Computed values

Task: estimate the B1WC result for ZnCrF6 (R-3).
Answer: average volume per atom 12 Å3/atom

Q: What does rev-vdW-DF2 give for WRu4Al3 (I4/mmm) (-1.5% uniaxial strain along [100])?
A: The calculated electronic band gap is 0.0 eV.

Q: What does DFT-r2SCAN give for Cd4Zn3S5Te2 (R3m) (biaxially strained by -0.5% in the (0001) plane)?
A: The strain energy per atom is 0.374 meV atom⁻¹ and the mean biaxial stress (tension positive) is -0.475 GPa.

Q: What does DFT-PBEsol give for BeZnTe2 (R3m)?
A: The average volume per atom is 25 Å3/atom.

Task: estimate the PET-OMAD-S (machine-learned potential) result for CdHg2ZnS4 (I-42m).
Answer: frequency of the lowest Γ-point optical mode (negative values denote imaginary frequencies) 32.80 cm⁻¹

Q: What does DFT (LDA) give for Sc2C (P-3m1)?
A: The average volume per atom is 17 Å3/atom.

Q: What does MACE-MPA-0 (machine-learned potential) give for LaTaAs2 (R-3m) (remark: without LO-TO splitting)?
A: The top zone-centre optical mode is 201 cm⁻¹.

Task: estimate the DFT-HSE06 result for Pd3S (Cmcm).
Answer: frequency of the lowest Γ-point optical mode (negative values denote imaginary frequencies) 72.27 cm⁻¹

Task: estimate the PBEsol+SOC result for Rb2MnI5Br (I4mm).
Answer: density of states within about 0.2 eV of the Fermi energy 0.309 states/eV per atom, largest local spin magnetic moment μ_spin 3.333 μB and maximum absolute m_orb over all atomic sites 0.099 μB

Task: estimate the rVV10 result for W2N3 (P63/mmc).
Answer: density of states within about 0.2 eV of the Fermi energy 0.405 states/eV per atom

Q: What does DFT-PBEsol give for NiIr2 (P-3m1) (in the RuIr2 lattice)?
A: The net spin moment is 0.2 Bohr magnetons per atom.

Task: estimate the r2SCAN-L result for CaPtN (P4/mmm).
Answer: average volume per atom 17 Å3/atom